- Fe3Mn (Cmmm, #65): DFT-PBEsol net magnetization 1.78 μ_B/atom
- InFe3C (Pm-3m, #221): DFT-PBE net magnetization 0.81 μ_B/atom
- nickel (Ni) (Fm-3m, #225), (001)-oriented surface, 15.6 Å thick film: DFT-PBE net magnetization 0.65 μ_B/atom
- FeRu, (110)-oriented film, around 8 Å in thickness: DFT-PBE net magnetization 1.47 μ_B/atom
- H4MnO2Cl2 (C2/m, #12): HSEsol (remark: not the ground state) net magnetization 0.56 μ_B/atom
- Cu3Au-type Ni3Mn, (111)-oriented surface, 8.1 Å thick film: DFT-PBE net magnetization 1.30 μ_B/atom
- TiTaRuCo (P4mm), (110) surface, 4.4 Å film: DFT-PBE net magnetization 0.00 μ_B/atom
- FeNi (P-6m2, #187), (11-20)-oriented surface, 4.9 Å thick film: DFT-PBE net magnetization 1.76 μ_B/atom
- MnCuKS2 (I-4m2, #119): WC net magnetization 1.00 μ_B/atom
- MnCsP (P4/nmm, #129): DFT (LDA) net magnetization 0.52 μ_B/atom
- MnBi2Te4 (R-3m), sheet, 1 layer: vdW-DF-C09 net magnetization 0.71 μ_B/atom
- CoNaRb2F6 (Fm-3m, #225): DFT-r2SCAN net magnetization 0.40 μ_B/atom
- iron diantimonide (FeSb2), (010)-oriented film, around 10 Å in thickness: DFT-PBE net magnetization 0.49 μ_B/atom
- Cr3Te2Se (P-6m2, #187), (11-20)-oriented surface, 5.7 Å thick film: DFT-PBE net magnetization 2.00 μ_B/atom
- Ni2PdCo (C2/m, #12), (010)-oriented surface, 5.2 Å thick film: DFT-PBE net magnetization 0.93 μ_B/atom
- NiCoFe (Imm2, #44), (010)-oriented surface, 7.0 Å thick film: DFT-PBEsol net magnetization 1.74 μ_B/atom
- ordered CoGe0.4Si0.6 (P4/mmm, #123), (101)-oriented surface, 10.8 Å thick film: DFT-PBEsol net magnetization 0.09 μ_B/atom
- GaFeF5 (C2/m, #12): DFT (LDA) net magnetization 0.57 μ_B/atom
- TiGaO3 (R3c): SCAN net magnetization 0.20 μ_B/atom
- Ca2Ti2MnO8 (C2/m): optB88-vdW net magnetization 0.23 μ_B/atom
- AlNiCo2 (I4/mmm, #139): DFT-PBE net magnetization 0.73 μ_B/atom
- Co3Fe2 (I4/mmm, #139), (001)-oriented surface, 21.3 Å thick film: DFT-PBEsol net magnetization 2.12 μ_B/atom
- Ni5Pt (Pmmm, #47), (110)-oriented surface, 8.4 Å thick film: DFT-PBE net magnetization 0.64 μ_B/atom
- β-cobalt: DFT-PBE net magnetization 1.62 μ_B/atom [experiment: saturation moment per atom = 1.7 μB (fcc, approximate value)]